First-principles data

the Gd3Si5/Si(110) interface, with P segregated at the interface was studied in r2SCAN with HSE06 band edges (remark: this method failed its lab check; 4f levels left out), where its n-SBH equals 0.22 eV and its p-SBH equals 0.90 eV.
Within r2SCAN+rVV10 with HSE06 band edges, Fm-3m Au(111) on P42/nmc HfO2(001) (remark: this method failed a lab check: a barrier's change between two metals on one substrate) is found to have an n-SBH of 2.24 eV and a p-SBH of 4.06 eV. As measured, Au on HfO2 has a Schottky barrier for electrons of 3.7 eV (ALD film on (100) Si, internal photoemission).